Ti₃Zn₂O₈ [P4₃32] was studied in G0W0@r2SCAN, before the exciton, where its one-shot GW bandgap before subtracting the exciton binding energy equals 4.71 eV.
SnZrO₄ [Cmmm] was studied in G0W0@r2SCAN, before the exciton, where its one-shot GW bandgap before subtracting the exciton binding energy equals 4.38 eV.
ErKTe₂ [R3̄m] was studied in G0W0@r2SCAN, before the exciton (remark: 4f levels left out), where its one-shot GW bandgap before subtracting the exciton binding energy equals 2.76 eV.
sodalite-type tetracalcium trialuminate was studied in G0W0@r2SCAN, before the exciton, where its one-shot GW bandgap before subtracting the exciton binding energy equals 6.75 eV.
ZnCN₂ (zinc cyanamide) [I4̄2d] was studied in G0W0@r2SCAN, before the exciton, where its one-shot GW bandgap before subtracting the exciton binding energy equals 5.66 eV.
CaGeO₃ (calcium metagermanate) [I4₁/a] was studied in G0W0@r2SCAN, before the exciton, where its one-shot GW bandgap before subtracting the exciton binding energy equals 5.55 eV.
gamma-magnesium orthogermanate was studied in G0W0@r2SCAN, before the exciton, where its one-shot GW bandgap before subtracting the exciton binding energy equals 6.53 eV.
VNaO₂F₂ [P2₁] was studied in G0W0@r2SCAN, before the exciton, where its one-shot GW bandgap before subtracting the exciton binding energy equals 4.50 eV.